r2SCAN gives ZrS (space group P4/nmm) (at 300 K) (remark: metallic, and in good metals electrons carry most of the heat; the lattice part leaves out scattering by electrons, so may be too high) a lattice thermal conductivity κ$_L$ in the a direction of 8.1 W/m-K, a b-direction phonon thermal conductivity k$_{ph}$ of 8.1 W/m-K and a LTC along the c-axis of 1.8 W/m-K.